Computed values

Calculations on Rb2Po2O5 (P21/c) with DFT (r2SCAN) yield a volumetric mass density of 6.46 g/cm^3, an E_hull (compound itself excluded from the hull) of -18 meV per atom and a cohesive energy E_c of 3.57 eV/atom.
Calculations on selenospinel CuRh2Se4 with DFT (r2SCAN) yield a r2SCAN square-wire resistivity ρ (w = 8 nm, T = 300 K) of 240.9 micro-ohm cm.